formula  space group  functional  volume [Å3/atom]
ReTcB₄  #59  r2SCAN  9.0
LaFe₆Pd₂TlSb₂₄  #148  r2SCAN  23.0
BaGe₂Te₅  #155  r2SCAN+rVV10  37.2
Cs₂Bi₂V₂WO₁₂  #15  r2SCAN  18.2
Ni4Be2Si  I4/mmm  r2SCAN  9.6
Al2Nb6O11  P-3m1  HSE06  11.6
ordered Cd₀.₅Zn₀.₅S  #122  r2SCAN+rVV10  22.0
CuHf₄S₈  #216  r2SCAN+rVV10  20.8
TmCuMgS₃  #160  r2SCAN+rVV10  20.4
LiCrSb₄O₈  #117  r2SCAN  14.8
Hg2BeTe3  Imm2  r2SCAN  30.5
GeNb₉O₉Cl₂₀F  #8  r2SCAN+D4  21.0